Computed values

compound & space group & case & functional & remark & result \\
\hline
monoclinic TiNb₄N₅ & C2/m, No. 12 & - & DFT (r2SCAN) & - & formation energy per atom -1.35 eV atom⁻¹ \\
rhombohedral Fe₃Ni & R3̄m, No. 166 & - & MS0 & - & average volume per atom 11.3 Å3/atom \\
trigonal TaSn₃Te₈ & P3̄m1, No. 164 & - & rev-vdW-DF2 & - & formation energy per atom -0.11 eV atom⁻¹ \\
trigonal KTlHg₂Sb₂ & P3̄m1, No. 164 & - & vdW-DF2 & - & average volume per atom 37.9 Å3/atom \\
rhombohedral VSb₃S₈ & R3̄m, No. 166 & - & vdW-DF2 & - & average volume per atom 25.4 Å3/atom \\
ZrTa2SnSe8 & P2/m & -2% uniaxial strain along [010] & SCAN+rVV10 & - & average volume per atom 24.4 Å3/atom \\
trigonal LiAg₂TlSe₂ & P3̄m1, No. 164 & - & DFT (r2SCAN) & doubtful & hole effective mass (harmonic mean over directions) 0.138 m0 \\
rhombohedral MnHfF₆ & R3̄, No. 148 & - & MACE-MPA-0 (machine-learned potential) & doubtful & incompressibility 86 GPa \\
V2MoCrN4 & P-6m2 & - & r2SCAN+rVV10 & - & formation energy per atom -0.94 eV atom⁻¹ \\
Sn7S6Se & R-3 & +2.25% biaxial strain in the (11-20) plane & DFT-LDA & - & theoretical band gap E_g 0.00 eV \\
CoAg2Cu2 & I4/mmm & +2% biaxial strain in the (001) plane & DFT (PBEsol) & - & average volume per atom 13.4 Å3/atom \\
orthorhombic ZnSnAsP & I2₁2₁2₁, No. 24 & +3.6% axial strain along [100] at fixed cross-section & GW (G0W0 from r2SCAN) & - & theoretical band gap E_g 0.87 eV \\